{"formula": "manganese aluminum oxide spinel", "sg": "Fd-3m, #227", "xc": "r²SCAN", "cell volume per atom [A^3/atom]": 9.8}